Computed values

## Mo((CH3)3CN)2(CH3)Cl adsorbed on Mo(110)
rev-vdW-DF2 results
remark: a ligand is bound by another atom than usual
Mo-H bond length within the adsorbate: 2.16 Å
C-H bond length within the adsorbate: 1.15 Å
longest C-C bond length within the adsorbate: 1.54 Å
longest C-N bond length within the adsorbate: 1.52 Å
Mo-N bond length within the adsorbate: 2.14 Å
Mo-Cl bond length within the adsorbate: 2.63 Å